Computed values

| Formula | Symmetry | Case | Theory | Remark | Result |
|---|---|---|---|---|---|
| the reaction Cu(cod)* → Cu(cyclo[CCH2CH2CHCHCH2CH2CH])* + H* on Al-terminated θ-CuAl2(001) | - | cod: 1,5-cyclooctadiene | rev-vdW-DF2 | this method missed its lab check | forward barrier E_a,fwd, referenced to the adsorbed reactant 1.08 eV |
| non-crystalline Si3N4 with 4.3 surface NH2 and 4.3 surface NH per square nanometer | - | reaction [CH3O3S]* + Ru(tmm)(CO)3 → [CH3O3S]Ru(tmm)(CO)2* + CO (Ru(tmm)(CO)3 = tricarbonyl(trimethylenemethane)ruthenium) at a full inhibitor layer of methanesulfonic acid (bound by MeSO3H + NH2* → CH3SO3* + NH3; 3.4 per nm²), 1.16 nm² cell, gas at 10 Pa | transition-state theory on optB88-vdW//r2SCAN+rVV10 | not checked against measurements; its edge-sharing tetrahedra may be unusually reactive; one patch of a glass that a learned potential made; the slab has a lower form; with estimated vibrations | E_a,des of the gaseous product at 250 °C (Arrhenius) 0.15 eV; log10 of the rate coefficient for desorption of the gaseous product in s⁻¹ at 250 °C 12.1 |
| bulk NiCl2 crystal | R-3m | etch reaction NiCl2(s) + HNMe2(g) → NiCl(NMe2)(g) + HCl(g) | r2SCAN+rVV10 | - | overall energy of reaction per atom etched 3.28 eV |
| MoF6 adsorbed on Si-terminated tetragonal MoSi2(112) precovered with 9.7 F per nm² | - | 1.24 nm² cell | r2SCAN+rVV10//rev-vdW-DF2 | the same calculation in rev-vdW-DF2 missed its lab check on clean surfaces; the surface itself rearranges; the layer rearranges into a higher form than its reference, and a lower one may exist; an adsorbed state may be short-lived; a ligand has nearly left the adsorbed molecule; may include a further rebuilding of the surface | adsorption energy relative to that on the clean surface (positive = destabilized) 1.97 eV |
| wurtzite AlN with Zn on 8.33% of the cation sites and Ta on 4.17% of the cation sites | - | stress-free, one quasi-random Al42Zn4Ta2N48 cell | HSE06 | - | longitudinal acoustic velocity along c (open circuit) 9.70 km s⁻¹ |
| intermediate in the aqueous cleavage of the Si-H bond of Si(OSiH3)3-H (a cluster model of silicon's native oxide) by HF with HCl | - | 3 further explicit waters, etchant at 1 mol/L, its parts already together, associative path; at this point: adduct | ωB97M-V/SMD//B3LYP-D4 | - | Si(central)–H(leaving) Wiberg index 0.85; intrinsic atomic orbital partial charge on the central silicon atom 1.67 e; q_IAO(leaving H) -0.20 e; Wiberg bond index (WBI) for the new Si-F bond 0.52 |
| one Cr atom on free-standing monolayer 1H-MoSe2 with a vacancy of one Mo and all its six Se neighbours | - | - | rev-vdW-DF2 on r2SCAN+rVV10 geometries | the same calculation in r2SCAN+rVV10 missed its lab check; the empty opening is metastable | E_TS − E_free atom for penetration through the sheet -4.41 eV; energy change from an adatom on the pristine sheet to the transition state for crossing the sheet -3.27 eV |
| 3C-SiC | F-43m | Ta on C's site, charge +1, Ta relaxed off the site, no free-carrier scattering | PBEsol (partly with r2SCAN force constants) + T-matrix and Boltzmann transport | the same calculation in r2SCAN missed its lab check on dopants that give free carriers; the defect's scattering is probably a little low; may not be converged in the phonon mesh; rough, as it's largely extrapolated to long waves; from a small supercell, whose images affect the defect strongly | 300 K lattice thermal conductivity at a defect density of 1E21 cm-3 32.6 W m-1 K-1 |
| non-crystalline MoO3 bearing 4.1 surface OH per nm² as a stand-in for the native oxide of Mo metal in comparison with non-crystalline HfO2 bearing 6.7 surface OH per nm² | - | initial uptake of MoO2Cl2 with no inhibitor, precursor at 10 Pa | transition-state theory on ωB97M-V//r2SCAN+rVV10 (no better than guessing on published processes) | r2SCAN+rVV10 missed its lab check on sticking probabilities; first steps on ideal surfaces, not a film's selectivity; one patch of a glass that a learned potential made; the limits are for a further step that takes 1 s or no time; this approach missed its lab check on selectivity; uptake on oxidised Mo is rough | lower end of the estimated range of log10 of the oxidised Mo versus HfO2 uptake-rate ratio at 250 °C -8.6; lower end of the estimated range of log10 of the oxidised Mo versus HfO2 uptake-rate ratio at 400 °C -7.6; lower end of the estimated range of log10 of the oxidised Mo versus HfO2 uptake-rate ratio at 550 °C -6.9; upper limit of lg(R_Mo,ox/R_HfO2) at T = 250 °C -2.7; upper limit of lg(R_Mo,ox/R_HfO2) at T = 400 °C -3.1; upper limit of lg(R_Mo,ox/R_HfO2) at T = 550 °C -3.2 |
| the aqueous conversion of [TiO(H3SiO4)(OH)2]⁻ (tetrahedral, singlet, ligand bound by 1 O, protonated at O ×3) to [Ti(H3SiO4)(OH)4]⁻ (trigonal bipyramidal, singlet, ligand bound by 1 O, protonated at O ×3) | - | balanced by liquid water; ligand, in any protonation state: silicate | r2SCAN-D4/SMD//B3LYP-D4 with no outer waters | not checked against measurements | ΔG⦵ at 25 °C 9.3 kJ/mol |
| a bilayer of GaSe-type In2SSe (S-In-In-Se from the bottom) on InSe sliding from AbbA BccB to AbbA CaaC stacking | - | sites lettered from the bottom, anions in capitals, strained to a common lattice | r2SCAN+rVV10 | not checked against measurements | lattice parameter 3.966 angstrom; biaxial strain Δa/a_0 of the InSe sheet -0.97 %; biaxial strain of the GaSe-type In2SSe (S-In-In-Se from the bottom) layer 0.93 %; magnitude of the electrostatic potential step across a lone GaSe-type In2SSe layer on this lattice 0.169 V; change in the vacuum-to-vacuum electric potential difference, top minus bottom -34.9 mV; 2D switchable OOP polarization (half the absolute change in dipole moment per area) 0.154 pC/m |
| pair of neutral Be and Ne atoms in vacuum | - | lowest electronic state found, spin-unrestricted | scalar-relativistic r2SCAN | - | expectation value of the total spin-squared operator S² at r = 0.6 Å 0.00; expectation value of the total spin-squared operator S² at r = 0.7 Å 0.00; expectation value of the total spin-squared operator S² at r = 0.8 Å 0.00; expectation value of the total spin-squared operator S² at r = 0.9 Å 0.00; expectation value of the total spin-squared operator S² at r = 1 Å 0.00; expectation value of the total spin-squared operator S² at r = 1.1 Å 0.00 |
| gas-phase reaction TaMe2 → TaMe + Me | - | - | PBE0-D3(BJ) | a ground state's spin is unsure | reactant Ta-C distance to the leaving group 2.078 angstrom; total Wiberg-Mayer bond order to the leaving ligand 1.01; reciprocal of the compliance constant of the bond that breaks 188 N/m; atoms-in-molecules (AIM) charge on the leaving ligand in the reactant -0.50 e; electronic dissociation energy with fragments kept at their geometries in the reactant 356 kJ/mol |
| insertion reaction TaI5 + SiH2 → Ta(SiH2I)I4 in the gas phase | - | - | CCSD(T)//ωB97X-D3(BJ) | the same calculation in ωB97M-V missed its lab check on transition metals' reaction enthalpies; the bond is only partly broken in the product | 298 K reaction enthalpy -228.1 kJ/mol |
| protonolysis reaction Al(CH3)2Cl + HN(CH3)2 → Al(N(CH3)2)(CH3)2 + HCl in the gas phase | - | - | collision-limit rate theory on r2SCAN-D4//ωB97X-D3(BJ) | the same calculation in ωB97M-V missed its lab check on rates; no saddle was found, and the real rate may be far lower; the pair may be trapped as a complex | upper bound on log10 k_HPL at 100 °C (k in cm³/molecule/s) -21.6; upper bound on log10 k_HPL at 200 °C (k in cm³/molecule/s) -19.3; upper bound on log10 k_HPL at 300 °C (k in cm³/molecule/s) -17.8; upper bound on log10 k_HPL at 400 °C (k in cm³/molecule/s) -16.8 |
| GaN | - | Li_Ga center, net spin 3 μB at charge +1 and 2 μB at charge 0 | HISS | the same atoms are lower as another defect; the spin is unsure; such values missed their lab check | E_em for electron capture at q = +1 (vertical, if radiative) 2.81 eV; vertical photoionisation energy for hole release from charge state +1 1.24 eV |
| TiN(111), with a full layer of O in the places of the next N, and H on one O in three | - | C atom (in C6H18HfN3; bonded to 3 H and N; one of 6 alike) of the adsorbed product of the step O-H* + Hf(NMe2)4 → O-Hf(NMe2)3* + HNMe2, coverage 1.08 per nm² | RPBE ΔSCF on r2SCAN+rVV10 geometries | its lab check passed, but had no case like this; an idealized termination; the product may have lower forms; the hole is probably overscreened in this small cell | carbon 1s electron binding energy below the Fermi level after calibration against a single experimental peak 286.26 eV |
| clean Cu(111) | - | one impact of a neutral 25 eV Ar atom, incident along the normal, on a line that passes 1.39 Å from Cu at the top and 1.43 Å from Cu at the top, slab at 0 K | r2SCAN molecular dynamics | one trajectory, not a mean | max. Ar depth relative to the highest host atom (positive below, negative above) -0.16 angstrom; distance of closest approach between the projectile and any Cu atom 1.65 angstrom; peak recoil kinetic energy of any single Cu atom in the slab 5.27 eV |
| the aqueous cleavage of the Si-N bond of Si(NH2)3-N(SiH3)2 (a cluster model of silicon nitride) by H3PO4 | - | 3 further explicit waters, etchant at 1 mol/L, an alternative to the lowest path found, associative path | LC-ωPBE-D3(BJ)/SMD//B3LYP-D4 | this method missed its lab check; rough, as a constrained structure stands in for a saddle; ωB97M-V's Si-N barriers are far below those from measured etch rates | Gibbs free energy barrier at 25 °C (largest rise from the reactants or any preceding minimum) 66.2 kJ/mol |
| amorphous ternary oxide containing gallium and zinc in a mole ratio of 1 to 1 | - | Ga atom (bonded to 4 O; 3.77 Å from the defect) at an O vacancy holding two H (charge 0; as two H on metals; the missing O was bonded to 2 Ga and 2 Zn; nearest metals Ga at 1.9 Å, Zn at 2.3 Å, Zn at 2.7 Å, Zn at 3.0 Å and Ga at 3.0 Å) | r2SCAN | such values missed their lab check; a learned potential made the glass | C_Q (e²qQ/h) of ⁷¹Ga 14.0 MHz; quadrupolar asymmetry parameter η_Q 0.86 |
| CH3C* → CH3* + C* on Mo(321) | - | - | r2SCAN+rVV10//rev-vdW-DF2 | not checked against measurements | reaction energy relative to isolated adsorbed species, without coadsorbate interactions -0.35 eV |
| gas-phase dissociative ionization e⁻ + Ta(NtBu)Br → Ta(NtBu)⁺ + Br + 2 e⁻ | - | - | r2SCAN-D4//ωB97X-D3(BJ) | not checked against measurements; a ground state's spin is unsure | reaction threshold energy from thermochemistry at 0 K 10.83 eV |
| H atom adsorbed on Ir(111) at an I precoverage of 6.8 nm⁻² | - | 1.03 nm² cell | rev-vdW-DF2 | - | shortest H–Ir bond length between adsorbate and surface 1.75 angstrom |
| amorphous WO3 surface bearing 4.1 OH groups per square nanometer, a model of the native oxide on W metal | - | reaction Hf(NMe2)4 → HfC8H24N4(H2)* (in which the surface's O-H bond parts, with what it took from the surface in brackets; Hf(NMe2)4 = tetrakis(dimethylamido)hafnium) at a full inhibitor layer of (dimethylamino)trimethylsilane (bound by SiMe3(NMe2) + H* → SiC3H9* + C2H7N; 2.7 per nm²), less one molecule per cell,, 1.46 nm² cell, gas at 10 Pa | transition-state theory on r2SCAN+rVV10 | not checked against measurements; an unconfirmed saddle; one patch of a glass that a learned potential made; with estimated vibrations | Arrhenius activation energy of the surface reaction starting from the adsorbed state at 250 °C 0.95 eV; log10 of the first-order pre-exponential factor for reaction of the adsorbed species in s⁻¹ at 250 °C 9.6; log10 of the forward rate constant from the adsorbed state (s⁻¹) at 250 °C 0.4; log10 of the back-reaction rate constant in s⁻¹ at 250 °C 4.7; log10 of the gross forward rate per site in s⁻¹ at 250 °C, not corrected for the reverse reaction -8.3 |